Simulation summary

| Crystal | Symmetry | System | Functional | Remark | Result |
|---|---|---|---|---|---|
| cubic Al1 Sb1 | F4̄3m, #216 | Sb self-interstitial (Sbᵢ) | r2SCAN+rVV10 with HSE06 band edges | further charges may be stable | emission linewidth at 300 K for electron capture by the 0 charge state 0.21 eV |
| orthorhombic Ag1 Te1 Tl1 | Pnma, #62 | Pb incorporated on the Tl sublattice (PbTl) | r2SCAN+rVV10 with HSE06 band edges | - | transition level ε(1+/0) measured from the VBM 1.08 eV; transition level ε(1+/0) measured down from the CBM 0.00 eV |
| (010)-oriented monoclinic As1 Cl2 Pr3 S5 surface | Cc, #9 | top layer half a layer of S, then 2 Cl, As, 3 Pr, half a layer of S and 3 S, from the bulk band edges | r2SCAN | 4f levels left out | electron affinity (EA) 3.33 eV |
| tetragonal Ga1 La1 O4 Sr1 | I4mm, #107 | Sr vacancy (VSr) | r2SCAN with HSE06 band edges | further charges may be stable | 0–0 transition energy for electron capture starting from charge state -1 3.38 eV; reorganization energy for electron capture by the q = -1 defect 1.35 eV; mean phonon energy ħω for electron capture at q = -1 38 meV; lower-bound Huang-Rhys factor for capture of an electron by the defect with charge -1 35.7; classical CC-diagram barrier to nonradiative electron trapping by a defect of charge -1 0.76 eV; luminescence peak if a centre of charge -1 captures an electron radiatively 2.03 eV |
| (101)-oriented tetragonal Cd2 Hg1 Mg1 Se4 surface | I4̄2m, #121 | top layer half a layer of Hg, then Se, from the bulk band edges | HSE06 | - | E_vac − E_VBM 6.66 eV |
| monoclinic Cl1 Nb1 O8 Pb2 Se2 | P2₁, #4 | H in an interstitial position (Hᵢ) | HSE06 | - | transition level ε(1+/1−) measured from the VBM 3.01 eV; transition level ε(1+/1−) measured down from the CBM 0.58 eV |
| (011)-oriented orthorhombic Pd3 Si1 Y4 surface | Pmm2, #25 | top layer Y, then Pd and Pd and, on the other side, top layer Y, then Pd and Si | r2SCAN | - | surface energy γ̄ (mean of top and bottom surfaces) 1.48 J m⁻²; mean direction-averaged surface stress (tensile positive) 1.0 N/m |
| ScTiO3 | R-3 | (0001) surface, ending in Sc over 3 O | r2SCAN+U | - | shift of the outer Sc atoms toward the vacuum, relative to the slab midplane -1.24 Å |
| (010)-oriented monoclinic C₁₂H₈AgN₂O₄ surface | P2₁/c, #14 | top layer H (out of CH), then N, half a layer of C, O (out of CO), H, half a layer of C, C (out of CO), half a layer of C, C, C (out of CH) and H, from the bulk band edges | HSE06 | - | E_vac − E_VBM 7.60 eV |
| (001)-oriented tetragonal Cu2 Ga1 In1 Te4 surface | I4̄, #82 | top layer half a layer of CuIn, then 2 Te, from the bulk band edges | HSE06 | - | E_vac − E_VBM 4.78 eV |
| CaMg2Ga | Cmcm | (010) surface, ending in Ca over 2 Mg | r2SCAN | - | average surface stress (fxx + fyy)/2 (positive in tension) -0.1 N/m |
| (010)-oriented orthorhombic CdP₂ surface | - | top layer P, then P and, on the other side, top layer Cd, then P | r2SCAN | - | surface energy γ̄ (mean of top and bottom surfaces) 0.82 J m⁻²; mean direction-averaged surface stress (tensile positive) 0.8 N/m |
| (0001)-oriented hexagonal Au1 Ca1 P1 surface | P6₃/mmc, #194 | top layer half a layer of Ca, then AuP | r2SCAN | - | specific surface energy 1.02 J m⁻² |
| monoclinic Bi1 Mg1 O5 V1 | P2₁/c, #14 | Mg-on-Bi antisite defect (Mg_Bi) | r2SCAN with HSE06 band edges | - | unpaired-spin count for q = +1 0.00; unpaired-spin count for q = 0 1; unpaired-spin count for q = -1 0.00 |
| MgSeO4 | Pnma | Al on Mg's site | r2SCAN with HSE06 band edges | - | transition level ε(1−/2−) measured from the VBM 4.78 eV; transition level ε(1−/2−) measured down from the CBM 0.84 eV; transition level ε(2−/3−) measured from the VBM 5.11 eV; transition level ε(2−/3−) measured down from the CBM 0.52 eV |
| (0001)-oriented hexagonal Ag1 As1 Sr1 surface | P6₃/mmc, #194 | top layer half a layer of Sr, then AgAs, from the bulk band edges | HSE06 | The ionisation energy lies outside the usual range, so it may be wrong | electron affinity (EA) 0.91 eV |
| (100)-oriented pyrite PtP₂ surface | - | top layer P, then Pt | r2SCAN | - | specific surface energy 1.63 J m⁻² |
| (011)-oriented monoclinic Ba4 Fe3 Se10 surface | P2₁/c, #14 | top layer Se, then Ba and Se | r2SCAN+rVV10 | - | shift of the outer Se atoms toward the vacuum, relative to the slab midplane -0.11 Å |
| Ga2GeSe | I-42d | Se on Ge's site, in the growth that favours it most | r2SCAN with HSE06 band edges | further charges may be stable | formation energy (EF = Eg/2) 0.87 eV |
| rutile TiO2 | P42/mnm | Ag on Ti's site | DD-RSH-CAM | - | no-phonon line energy for hole trapping by the defect in charge state -3 2.14 eV; reorganization energy for hole capture by the q = -3 defect 0.82 eV; avg. phonon energy (h⁺ capture at q = -3) 76 meV; Huang–Rhys factor S (lower bound, hole capture, q = -3) 10.9; classical hole capture barrier (q = -3) 0.52 eV; emission peak energy for radiative hole capture in charge state -3 1.31 eV |
| (114)-oriented tetragonal Pd2 Pt2 S3 Se1 surface | P4̄m2, #115 | top layer Pd2 Pt2 S3 Se1, then Pd2 Pt2 S3 Se1 | r2SCAN | - | specific surface energy 0.92 J m⁻² |
| Y2SiO5 | P21/c | (100) surface, ending in O over YO | r2SCAN | - | theoretical surface band gap 4.69 eV |
| (211)-oriented cubic Nd1 Os4 P12 surface | Im3̄, #204 | top layer P, then NdOs₂ | r2SCAN | - | vacuum work function 4.14 eV |
| orthorhombic Ge1 Mg2 S4 | Pnma, #62 | N incorporated on the S sublattice (NS), site 4c at 0.41 0.25 0.28 | r2SCAN with HSE06 band edges | - | emission linewidth at 300 K for electron capture by the 0 charge state 0.55 eV |
| m-HfO₂ | - | C–Lu defect pair (CO–LuHf) | HSE06 | - | transition level ε(3+/2+) measured from the VBM 2.63 eV; transition level ε(3+/2+) measured down from the CBM 3.05 eV; transition level ε(2+/0) measured from the VBM 3.14 eV; transition level ε(2+/0) measured down from the CBM 2.55 eV; transition level ε(0/3−) measured from the VBM 3.44 eV; transition level ε(0/3−) measured down from the CBM 2.25 eV |
| (112̄0)-oriented rhombohedral Cd1 Ga1 P1 S1 surface | R3m, #160 | top layer Cd1 Ga1 P1 S1, then Cd1 Ga1 P1 S1, from the bulk band edges | HSE06 | - | E_vac − E_VBM 6.03 eV |
| (001)-oriented monoclinic C₆H₆O₄ surface | P2₁/m, #11 | top layer H, then H, C and 2 H, from the bulk band edges | HSE06 | - | electron affinity (EA) 1.94 eV |
| beta-Si3N4 | P63/m | Ge on Si's site next to P on Si's site | r2SCAN | Ge_Si–P_Si(-3) has rearranged away from the named sites; some electrons of Ge_Si–P_Si(-3) may be the host's own | transition level ε(1−/3−) measured from the VBM 4.36 eV |
| (001)-oriented orthorhombic Ba1 Ge4 Rh2 S6 surface | Pbca, #61 | top layer GeS, then Ge | r2SCAN | - | shift of the outer Ge atoms toward the vacuum, relative to the slab midplane 0.02 Å; shift of the outer S atoms toward the vacuum, relative to the slab midplane -0.11 Å |
| (100)-oriented tetragonal Co1 La1 Si3 surface | I4mm, #107 | top layer Co1 La1 Si3, then Co1 La1 Si3 | r2SCAN | - | specific surface energy 1.26 J m⁻² |
| Rb2K2OI2 | I4/mmm | I vacancy | DD-RSH-CAM | - | transition level ε(1+/0) measured from the VBM 2.52 eV; transition level ε(1+/0) measured down from the CBM 1.90 eV; transition level ε(0/1−) measured from the VBM 3.74 eV; transition level ε(0/1−) measured down from the CBM 0.69 eV |
| hübnerite (MnWO₄) | - | (110) facet, top layer O, then O | r2SCAN+U | - | energy of filled surface states above the top of the valence band 0.16 eV; average surface stress (fxx + fyy)/2 (positive in tension) 1.9 N/m |